Calculated properties

RbReCl6 [C2/c] / r2SCAN+rVV10 / magnetisation 0.11 T / spin polarisation at Fermi level 100 %
CaNi4In [F-43m] / DFT-r2SCAN / magnetisation 0.086 T / spin polarisation at Fermi level -17 %
Sc2V4Ga3C3 [C2/c] / DFT-r2SCAN / magnetisation 0.068 T / spin polarisation at Fermi level 21 %
YRh2Sn [Fm-3m] / DFT-r2SCAN / magnetisation 0.12 T / spin polarisation at Fermi level 18 %
Sc5Pb3 [P63/mcm] / DFT-r2SCAN / magnetisation 0.029 T / spin polarisation at Fermi level 9 %
C12H12CoN10O10S2 [P-1] / r2SCAN+rVV10 / magnetisation 0.071 T
EuCuP2O7 [P-1] / DFT-r2SCAN / magnetisation 0.54 T / spin polarisation at Fermi level 100 %
CuV2Te4 [Fd-3m] / r2SCAN+rVV10 / magnetisation 0.24 T / spin polarisation at Fermi level 53 %
YMn2PaO8 [C2] / r2SCAN+U / magnetisation 0.51 T
PuS3 [P21/m] / r2SCAN+rVV10 / magnetisation 0.50 T
CsYPuI6 [P312] / r2SCAN+U / magnetisation 0.14 T
Ac2Rh [R-3m] / r2SCAN+rVV10 / magnetisation 0.033 T / spin polarisation at Fermi level -3 %